Calculated properties

* isolated Mo adatom at the A-type step (square microfacet) of Cu(111): transition-state theory on RPBE with r2SCAN+rVV10's prefactor (remark: the same calculation in r2SCAN+rVV10 missed its lab check on barriers; the adatom is metastable, as it's lower once it enters or rearranges the surface) rate per path of descending the step by a hop (25 °C) 170 s⁻¹, rate per path of descending the step by a hop (100 °C) 17000 s⁻¹, rate per path of descending the step by a hop (250 °C) 3.2e+06 s⁻¹, rate per path of descending the step by a hop (400 °C) 5.7e+07 s⁻¹
* single Mo adatom at an Bi-substituted close-packed step of Mo(110), with every second edge atom replaced by Bi: transition-state theory on PBEsol with r2SCAN+rVV10's prefactor (remark: the same calculation in r2SCAN+rVV10 missed its lab check on barriers; the adatom is metastable, as it's lower once it enters or rearranges the surface; the added element's arrangement is assumed) rate per path of descending the step by a hop (25 °C) 2.4e-28 s⁻¹, rate per path of descending the step by a hop (100 °C) 3.5e-20 s⁻¹, rate per path of descending the step by a hop (250 °C) 7.2e-11 s⁻¹, rate per path of descending the step by a hop (400 °C) 1e-05 s⁻¹
* isolated Au adatom at the A-type step (square microfacet) of Ni(111): transition-state theory on r2SCAN+rVV10 with RPBE's prefactor (remark: this method missed its lab check on barriers) rate per path of descending the step by a hop (25 °C) 32000 s⁻¹, rate per path of descending the step by a hop (100 °C) 1e+06 s⁻¹, rate per path of descending the step by a hop (250 °C) 5.3e+07 s⁻¹, rate per path of descending the step by a hop (400 °C) 4.8e+08 s⁻¹
* a single Rh adatom at a B step (with a triangular microfacet), with Ta in every second site of its edge, of Rh(111): transition-state theory on RPBE with PBEsol's prefactor (remark: the same calculation in r2SCAN+rVV10 missed its lab check on barriers; the added element's arrangement is assumed) rate per path of descending the step by a hop (25 °C) 420000 s⁻¹, rate per path of descending the step by a hop (100 °C) 9.2e+06 s⁻¹, rate per path of descending the step by a hop (250 °C) 3.1e+08 s⁻¹, rate per path of descending the step by a hop (400 °C) 2.2e+09 s⁻¹
* a single W adatom at a close-packed step of Ag(100): transition-state theory on r2SCAN+rVV10 (remark: this method missed its lab check on barriers; the adatom is metastable, as it's lower once it enters or rearranges the surface) rate per path of descending the step by a hop (25 °C) 0.0017 s⁻¹, rate per path of descending the step by a hop (100 °C) 1.9 s⁻¹, rate per path of descending the step by a hop (250 °C) 5600 s⁻¹, rate per path of descending the step by a hop (400 °C) 480000 s⁻¹
* isolated Au adatom at the A-type step (square microfacet) of Al(111): transition-state theory on PBEsol with r2SCAN+rVV10's prefactor (remark: the same calculation in r2SCAN+rVV10 missed its lab check on barriers) rate per path of descending the step by a hop (25 °C) 2.1e+07 s⁻¹, rate per path of descending the step by a hop (100 °C) 2e+08 s⁻¹, rate per path of descending the step by a hop (250 °C) 2.6e+09 s⁻¹, rate per path of descending the step by a hop (400 °C) 1.1e+10 s⁻¹
* a single W adatom at an A step (with a square microfacet) of Pt(111): transition-state theory on r2SCAN+rVV10 with PBEsol's prefactor (remark: this method missed its lab check on barriers; the adatom is metastable, as it's lower once it enters or rearranges the surface; the slab's magnetism may be an artefact) rate per path of descending the step by a hop (25 °C) 9e-09 s⁻¹, rate per path of descending the step by a hop (100 °C) 0.00013 s⁻¹, rate per path of descending the step by a hop (250 °C) 6.8 s⁻¹, rate per path of descending the step by a hop (400 °C) 2900 s⁻¹
* a single Ru adatom at an A step (with a square microfacet), with Ti in every third site of its edge, of Ru(0001): transition-state theory on r2SCAN+rVV10 with PBEsol's prefactor (remark: this method missed its lab check on barriers; the adatom is metastable, as it's lower once it enters or rearranges the surface; the slab's magnetism may be an artefact; the added element's arrangement is assumed) rate per path of descending the step by a hop (25 °C) 9.4e-05 s⁻¹, rate per path of descending the step by a hop (100 °C) 0.20 s⁻¹, rate per path of descending the step by a hop (250 °C) 1300 s⁻¹, rate per path of descending the step by a hop (400 °C) 160000 s⁻¹
* single Ir adatom at an A-type step on Ir(111): transition-state theory on PBEsol with r2SCAN+rVV10's prefactor (remark: the same calculation in r2SCAN+rVV10 missed its lab check on barriers) rate per path of descending the step by a hop (25 °C) 2500 s⁻¹, rate per path of descending the step by a hop (100 °C) 150000 s⁻¹, rate per path of descending the step by a hop (250 °C) 1.7e+07 s⁻¹, rate per path of descending the step by a hop (400 °C) 2.2e+08 s⁻¹
* single Ag adatom at a close-packed step of W(110): transition-state theory on RPBE with r2SCAN+rVV10's prefactor (remark: the same calculation in r2SCAN+rVV10 missed its lab check on barriers) rate per path of descending the step by a hop (25 °C) 1.2e+07 s⁻¹, rate per path of descending the step by a hop (100 °C) 1.1e+08 s⁻¹, rate per path of descending the step by a hop (250 °C) 1.2e+09 s⁻¹, rate per path of descending the step by a hop (400 °C) 4.9e+09 s⁻¹
* adsorbed Ru monomer at a type-B step (triangular microfacet) on Co(0001): transition-state theory on r2SCAN+rVV10 with RPBE's prefactor (remark: this method missed its lab check on barriers) rate per path of descending the step by a hop (25 °C) 2.7e-10 s⁻¹, rate per path of descending the step by a hop (100 °C) 7.2e-06 s⁻¹, rate per path of descending the step by a hop (250 °C) 0.80 s⁻¹, rate per path of descending the step by a hop (400 °C) 500 s⁻¹
* single Ru adatom at a close-packed step of Ta(110): transition-state theory on r2SCAN+rVV10 with PBEsol's prefactor (remark: this method missed its lab check on barriers; the program warned about an electronic state; the slab's magnetism may be an artefact) rate per path of descending the step by a hop (25 °C) 1.3e-20 s⁻¹, rate per path of descending the step by a hop (100 °C) 3.7e-14 s⁻¹, rate per path of descending the step by a hop (250 °C) 8.6e-07 s⁻¹, rate per path of descending the step by a hop (400 °C) 0.010 s⁻¹